Simulation summary

HSE06 + transition-state theory with a kT/h prefactor run on three-coordinate Ge site (all three neighbors Si) close to the interface in SiO2-covered unstrained Si0.75Ge0.25(001), 0.5 Å into the Si0.75Ge0.25 from interface 2, total charge 0, reaction: Ge• + HF → Ge-F + H (remark: one path at one site in one model; the released atom ends up bonded, not free; not checked against measurements) finished: log10 of the zero-point-corrected forward rate per second (at 125 °C) = -2.2, log10 of the zero-point-corrected forward rate per second (at 400 °C) = 4.2
harmonic transition-state theory on optB88-vdW//rev-vdW-DF2 run on Mo(PF3)6* dissociation into Mo(PF3)5* and PF3* on O-precovered Mo(110) (6.8 O/nm²), 1.75 nm² surface supercell (remark: the same calculation in rev-vdW-DF2 missed its lab check on clean surfaces' barriers; a bond is so stretched that an adsorbate may be little more than its pieces) finished: log10 of the backward rate constant in s⁻¹ (300 °C, per site at unit coverages) = -2.2
DFT-HSE06 run on alpha-Al2O3 [R-3c], C on Al's site next to C on Al's site, charge +3, spin 1/2, about C1 symmetry, nucleus: Al with 6 O at 1.81 to 2.19 Å, 1.9 Å from the atom with the most spin (remark: the isotropic part lacks core polarization) finished: principal ²⁷Al hyperfine value (smallest in size) = -15.6 MHz, principal ²⁷Al hyperfine value (middle in size) = -18.9 MHz, principal ²⁷Al hyperfine value (largest in size) = -19.1 MHz
DD-PBE0 + transition-state theory with r2SCAN prefactors run on interstitial H in amorphous In-Si-Zn oxide (In:Si:Zn = 3:1:2), 145-atom sample no. 2 (remark: a learned potential made the glass; the activation energy is too high, to judge by measurements on In-Ga-Zn oxides) finished: log10 of the defect's diffusivity in cm²/s (charge +1, at 100 °C) = -19.4, log10 of the defect's diffusivity in cm²/s (charge +1, at 200 °C) = -15.6, log10 of the defect's diffusivity in cm²/s (charge +1, at 300 °C) = -13.2, log10 of the defect's diffusivity in cm²/s (charge +1, at 400 °C) = -11.5
RPBE on rescaled r2SCAN geometries run on Ni2Si [Pnma], freestanding 0.92 nm thick membrane with (010) surface orientation, made, 5-layer slab at 300 K, current in the [001] direction (remark: not checked against measurements) finished: ballistic conductance per width = 7.05 G₀/nm, ballistic conductance per cross-sectional area = 0.580 ×10¹⁵ S/m², ratio to the bulk's ballistic conductance per area = 0.984, ratio to the bulk's conductivity (at the same constant relaxation time) = 0.688
PBEsol on HSE06 geometries run on monoclinic HfO2, Li at an interstitial site adjacent to Al replacing Hf, +1 charge state, S = 1/2, symmetry close to C1 finished: net spin on all the Al atoms = 0.00 electrons, net spin on all the Hf atoms = 0.00 electrons, net spin on all the Li atoms = 0.00 electrons, net spin on all the O atoms = 1.01 electrons
r2SCAN ΔSCF on r2SCAN+rVV10 geometries run on β-Si3N4(10-10) (4.5 NH2/nm², 4.5 NH/nm²), surface N atom (bonded to 2 H and Si, and to In of the adsorbate; donating 2 H bonds to N; 0.1 Å above the adsorbate-free surface's top heavy atom) beside intact adsorbed InMe3, coverage 0.76 × 10¹⁴ cm⁻² (remark: its lab check passed, but had no case like this) finished: core-level N 1s binding energy (from the vacuum level of the adsorbate-free surface, calibrated to one measured line) = 402.42 eV, core-level N 1s binding-energy shift (relative to the substrate's own line) = 1.08 eV, initial-state part of the N 1s shift (relative to the substrate's own line) = 0.60 eV, final-state (screening) part of the N 1s shift (relative to the substrate's own line) = 0.48 eV
PBE0-D3(BJ)/SMD//B3LYP-D4 run on the aqueous cleavage of the Si-O bond of Si(NH2)3-OSiH3 (a cluster model of silicon oxynitride) by HF with HCl, 3 further explicit waters, etchant at 1 mol/L, its parts already together, associative path (remark: this method missed its lab check; the change with temperature is unreliable; probably overstates the barrier, as another protonated group would leave first) finished: log10 of the Eyring rate per bond in s⁻¹ (80 °C, 1 mol/L of preassociated etchant) = -1.9
RPBE//rev-vdW-DF2 run on reaction Al(N(CH3)2)3* + ZrI4* → Al(N(CH3)2)3I* + ZrI3* on Al-terminated D023-ZrAl3(110) (remark: a lower path, on which other bonds change too, may exist) finished: activation barrier from the separately adsorbed reactants = 1.50 eV
one-shot HSE06 on r2SCAN+rVV10 orbitals and geometries run on free-standing (101)-oriented anatase TiO2 film (I41/amd, 6 cation layers thick), dopants in the second cation layer: 2 Lu for Ti and 1 O vacancy in a bare 2×1 cell of 39 Å² (remark: not checked against measurements; the k-mesh can miss a band edge; 4f levels left out) finished: ionisation energy (face near the dopants) = 8.04 eV, ionisation energy (far face) = 8.38 eV
PBEsol on HSE06 geometries run on baddeleyite (ZrO2), Ti replacing Zr adjacent to La replacing Zr, charge 0, spin 1/2, about C1 symmetry, nucleus: O with 1 Ti at 1.89 Å, 1 Zr at 2.14 Å, 1 O at 2.16 Å and 1 La at 2.50 Å, 2.16 Å from the atom with the most spin (remark: a lower, rearranged state exists) finished: isotropic ¹⁷O hyperfine coupling a = -36.8 MHz, axial ¹⁷O hyperfine coupling b (A∥ = a + 2b) = -49.6 MHz, quadrupole coupling eQVzz/h of ¹⁷O = -4.53 MHz, net spin on the atom (in its Voronoi cell) = 0.320 electrons
RPBE//r2SCAN+rVV10 run on LiF(100), ligand transfer F* + SiHCl(CH3)2 → H* + SiFCl(CH3)2, which hands H to a top Li atom (originally bonded to 5 F), surface unit cell of 1.18 nm² (remark: r2SCAN+rVV10 missed its lab check on barriers; a lower path may exist; a surface atom is also pulled from its site; the product has a lower form; the saddle may be that of another motion) finished: overall barrier (largest rise from any state to a later one, desorption included) = 2.97 eV
DFT-HSE06 run on rhombohedral LaAlO3 [R-3c], missing La atom adjacent to Hf replacing Al, ground-state configuration in each charge state (remark: rough, as the host's stress is far from linear; the supercell may bias an open shell's anisotropy; not checked against measurements) finished: change in formation energy at a hydrostatic volume change of -1.5% (charge -1, Fermi level at the valence band top) = 271 meV, change in formation energy at a hydrostatic volume change of +1.5% (charge -1, Fermi level at the valence band top) = -263 meV, change in formation energy at +2% biaxial strain in the (001) plane (charge -1, Fermi level at the valence band top) = -559 meV, change in formation energy at -1% strain under uniaxial stress along [100] in the most favourable orientation (charge -1, Fermi level at the valence band top) = -68 meV
DFT-r2SCAN run on amorphous In-Zn oxide (In:Zn = 2:1), In atom (bonded to 6 O; 3.64 Å from the defect) at interstitial H (charge +1; as a hydroxyl; nearest metals Zn at 2.4 Å, In at 2.5 Å, Zn at 2.5 Å, In at 2.9 Å and Zn at 3.1 Å) (remark: not checked against measurements; a learned potential made the glass; without the cell's charged background, about 0.2 eV higher per unit of positive charge; with the core hole its sign may differ) finished: initial-state In 1s binding-energy shift (relative to its element's mean in the defect-free film) = 0.02 eV, initial-state In 1s binding-energy shift (relative to the same atom without the defect) = 0.07 eV
optB86b-vdW on r2SCAN geometries run on RhAl [Pm-3m], dissolved Pd, rich limits set by the pure elements or spontaneous vacancies, ignoring other compounds (remark: the same calculation in r2SCAN missed its lab check; may not be converged with the cell's size; this route is in doubt) finished: equilibrium activation energy of diffusion by Al vacancies, from its most stable site (Rh-rich) = 3.04 eV, equilibrium activation energy of diffusion by Al vacancies, from its most stable site (Al-rich) = 7.37 eV
r2SCAN ΔSCF on r2SCAN+rVV10 geometries run on hydroxylated wurtzite ZnO(0001) (5.6 bridging OH/nm²), surface Zn atom (bonded to 4 O; 1.3 Å below the adsorbate-free surface's top heavy atom; one of 3 alike) beside intact adsorbed Hf(NMe2)4, coverage 0.92 × 10¹⁴ cm⁻² (remark: its lab check passed, but had no case like this; the slab has an unscreened polarization field; the slab's own field lowers the top's lines by roughly 0.2 eV against the substrate's; a bond of the surface opens) finished: initial-state part of the Zn 2p3/2 shift (relative to the substrate's own line) = 0.30 eV